Computed values

compound; symmetry; system; method; remark; result
tetragonal CoSi₄; I4/mmm, #139; Zn replacing Co, 1 out of 5; PBEsol+DMFT; -; "maximum long-time d-shell magnetic moment in the paramagnetic phase 0.089 μ_B; highest instantaneous on-site magnetic moment of the d electrons 1.292 μ_B"
hexagonal Ru₇Co₃; P6̄m2, #187; Mn replacing Co (site 1 of 2), 11.1% Mn doping; PBEsol+DMFT; -; "maximum long-time d-shell magnetic moment in the paramagnetic phase 1.224 μ_B; highest instantaneous on-site magnetic moment of the d electrons 2.473 μ_B"
MnFe2Si; Fm-3m; Pt substituting for Fe, 1 in 16; PBEsol+DMFT; -; "maximum long-time d-shell magnetic moment in the paramagnetic phase 2.863 μ_B; highest instantaneous on-site magnetic moment of the d electrons 3.161 μ_B"
(112̄0) rhombohedral PtNi₃ surface; R3̄m, #166; 3.9 Å thick layer; PBEsol+DMFT; -; "maximum long-time d-shell magnetic moment in the paramagnetic phase 0.704 μ_B; highest instantaneous on-site magnetic moment of the d electrons 1.046 μ_B; quasiparticle mass enhancement factor m*/mb 3.390"
Zr₂TiZn₃; -; film with its surfaces parallel to the (101) planes, ≈12-Å-thick layer, film plane {310} in the underlying cubic frame; PBEsol+DMFT; -; "maximum long-time d-shell magnetic moment in the paramagnetic phase 0.534 μ_B; highest instantaneous on-site magnetic moment of the d electrons 1.808 μ_B; quasiparticle mass enhancement factor m*/mb 1.167"
tetragonal CrHfCN; P4/mmm, #123; W replacing Hf, 1 out of 8; PBEsol+DMFT; -; "maximum long-time d-shell magnetic moment in the paramagnetic phase 2.854 μ_B; highest instantaneous on-site magnetic moment of the d electrons 3.146 μ_B"
(110) monoclinic CaCoTeO₅ surface; C2/c, #15; 10.1 Å thick layer; PBEsol+DMFT; -; "maximum long-time d-shell magnetic moment in the paramagnetic phase 2.894 μ_B; highest instantaneous on-site magnetic moment of the d electrons 2.920 μ_B"
TiCo2Al2; I4/mmm; -; PBEsol+DMFT; -; "maximum long-time d-shell magnetic moment in the paramagnetic phase 0.662 μ_B; highest instantaneous on-site magnetic moment of the d electrons 1.664 μ_B"
Sr3Ti2RuO9; Cmmm; -; PBEsol+DMFT; -; "maximum long-time d-shell magnetic moment in the paramagnetic phase 1.262 μ_B; highest instantaneous on-site magnetic moment of the d electrons 1.866 μ_B"
tetragonal CuO; P4₂/mmc, #131; Pb replacing Cu, 12.5% Pb doping; PBEsol+DMFT; -; "maximum long-time d-shell magnetic moment in the paramagnetic phase 0.717 μ_B; highest instantaneous on-site magnetic moment of the d electrons 0.936 μ_B"
trigonal Co₃Ag₄Cu₅; P3m1, #156; -; PBEsol+DMFT; -; "maximum long-time d-shell magnetic moment in the paramagnetic phase 1.296 μ_B; highest instantaneous on-site magnetic moment of the d electrons 1.753 μ_B"
tetragonal HfScNi₂Al₁₀; I4/mmm, #139; -; PBEsol+DMFT; -; "maximum long-time d-shell magnetic moment in the paramagnetic phase 0.016 μ_B; highest instantaneous on-site magnetic moment of the d electrons 0.941 μ_B; quasiparticle mass enhancement factor m*/mb 1.025"
trigonal LiZrMn₂Se₆; P3̄m1, #164; neutral vacant Se site (next to 3 Mn), 30 atoms per supercell; PBEsol+DMFT; -; "maximum long-time d-shell magnetic moment in the paramagnetic phase 3.996 μ_B; highest instantaneous on-site magnetic moment of the d electrons 4.099 μ_B"
orthorhombic Fe₅NiB₆; Amm2, #38; P replacing B (site 1 of 4), 1 out of 18; PBEsol+DMFT; -; "maximum long-time d-shell magnetic moment in the paramagnetic phase 0.548 μ_B; highest instantaneous on-site magnetic moment of the d electrons 1.764 μ_B"
monoclinic Na₂MnSnO₄; P2/m, #10; neutral vacant Mn site, 32 atoms per supercell; PBEsol+DMFT; -; "maximum long-time d-shell magnetic moment in the paramagnetic phase 4.814 μ_B; highest instantaneous on-site magnetic moment of the d electrons 4.832 μ_B"
hexagonal CaCo₆Sb₄; P6̄m2, #187; Ge replacing Sb (9-fold site), 1 out of 12; PBEsol+DMFT; -; "maximum long-time d-shell magnetic moment in the paramagnetic phase 0.279 μ_B; highest instantaneous on-site magnetic moment of the d electrons 1.407 μ_B"
Mn2AlB2 MAB phase; Cmmm; -; PBEsol+DMFT; -; "maximum long-time d-shell magnetic moment in the paramagnetic phase 0.503 μ_B; highest instantaneous on-site magnetic moment of the d electrons 1.875 μ_B"
orthorhombic Ca₂CuO₃; Immm, #71; -; PBEsol+DMFT; -; "maximum long-time d-shell magnetic moment in the paramagnetic phase 0.751 μ_B; highest instantaneous on-site magnetic moment of the d electrons 0.905 μ_B"
triclinic NbS₃; -; Bi replacing Nb (site 1 of 2), 1 out of 8; PBEsol+DMFT; -; "maximum long-time d-shell magnetic moment in the paramagnetic phase 0.093 μ_B; highest instantaneous on-site magnetic moment of the d electrons 1.651 μ_B"
tetragonal Mn₂CoZn; P4mm, #99; -; PBEsol+DMFT; -; "maximum long-time d-shell magnetic moment in the paramagnetic phase 1.905 μ_B; highest instantaneous on-site magnetic moment of the d electrons 2.627 μ_B"
ilmenite-type LiNbO3; R-3; -; PBEsol+DMFT; -; "maximum long-time d-shell magnetic moment in the paramagnetic phase 0.037 μ_B; highest instantaneous on-site magnetic moment of the d electrons 1.366 μ_B"
L12 PdCu₃; -; Bi replacing Cu, 1 out of 24; PBEsol+DMFT; -; "maximum long-time d-shell magnetic moment in the paramagnetic phase 0.000 μ_B; highest instantaneous on-site magnetic moment of the d electrons 0.595 μ_B"
orthorhombic Ca₂Ru₂O₇; Imma, #74; -; PBEsol+DMFT; -; "maximum long-time d-shell magnetic moment in the paramagnetic phase 2.154 μ_B; highest instantaneous on-site magnetic moment of the d electrons 2.532 μ_B"
tetragonal MnAu₉Ag₂; P4/mmm, #123; neutral interstitial H atom, 24 atoms per supercell; PBEsol+DMFT; not the ground state; "maximum long-time d-shell magnetic moment in the paramagnetic phase 3.884 μ_B; highest instantaneous on-site magnetic moment of the d electrons 3.960 μ_B"
rhombohedral CrRu₂Sn; R3̄m, #166; Fe replacing Cr, 1 out of 8; PBEsol+DMFT; -; "maximum long-time d-shell magnetic moment in the paramagnetic phase 2.813 μ_B; highest instantaneous on-site magnetic moment of the d electrons 3.149 μ_B"
φ-Mn₃Al₁₀; -; -; PBEsol+DMFT; -; "maximum long-time d-shell magnetic moment in the paramagnetic phase 0.984 μ_B; highest instantaneous on-site magnetic moment of the d electrons 2.143 μ_B"
orthorhombic Co₃PdNi₄; Pmm2, #25; -; PBEsol+DMFT; -; "maximum long-time d-shell magnetic moment in the paramagnetic phase 1.344 μ_B; highest instantaneous on-site magnetic moment of the d electrons 1.781 μ_B"
tetragonal MgV₂Ga₄; I4/mmm, #139; Mo replacing vanadium, 1 out of 8; PBEsol+DMFT; doubtful: the result may owe much to the strain of another method's geometry; "maximum long-time d-shell magnetic moment in the paramagnetic phase 0.661 μ_B; highest instantaneous on-site magnetic moment of the d electrons 2.034 μ_B"
TaRh; P21/m; -; PBEsol+DMFT; -; "maximum long-time d-shell magnetic moment in the paramagnetic phase 0.037 μ_B; highest instantaneous on-site magnetic moment of the d electrons 1.257 μ_B"
C40 CrSi₂; -; Cu replacing Si, 1 out of 18; PBEsol+DMFT; -; "maximum long-time d-shell magnetic moment in the paramagnetic phase 0.277 μ_B; highest instantaneous on-site magnetic moment of the d electrons 1.873 μ_B"
(101̄0) trigonal MoVC₂ surface; P3̄m1, #164; 5.0 Å thick layer; PBEsol+DMFT; -; "maximum long-time d-shell magnetic moment in the paramagnetic phase 0.156 μ_B; highest instantaneous on-site magnetic moment of the d electrons 1.760 μ_B; quasiparticle mass enhancement factor m*/mb 1.170"
TaFeRhZn; F-43m; -; PBEsol+DMFT; -; "maximum long-time d-shell magnetic moment in the paramagnetic phase 0.167 μ_B; highest instantaneous on-site magnetic moment of the d electrons 1.704 μ_B; quasiparticle mass enhancement factor m*/mb 1.366"